Calculated properties

Q: What does DFT (r2SCAN) give for AlNiY (space group P-62m, #189)?
A: The magnetic moment is 0.00 μB per atom.

Q: What does DFT-PBE give for thallium indium ditelluride (TlInTe2) (space group P4_2/mmc, #131)?
A: The magnetic moment is 0.00 μB per atom.

Task: estimate the r²SCAN+rVV10 result for Au3Se2Br (space group Cmcm, #63).
Answer: magnetic moment 0.00 μB per atom

Task: estimate the r²SCAN+rVV10 result for LaTlOSe (space group P2_1/m, #11).
Answer: magnetic moment 0.00 μB per atom

Task: estimate the DFT (r2SCAN) result for Au2HgS2 (space group P2_1, #4).
Answer: magnetic moment 0.00 μB per atom

Task: estimate the DFT (r2SCAN) result for Cu3ScS3 (space group P-31m).
Answer: magnetic moment 0.00 μB per atom

Q: What does DFT (r2SCAN) give for PbEuCa (space group Pnma, #62)?
A: The magnetic moment is 0.00 μB per atom.

Q: What does DFT (r2SCAN) give for Mg2PtO4 (space group Imma)?
A: The magnetic moment is 0.00 μB per atom.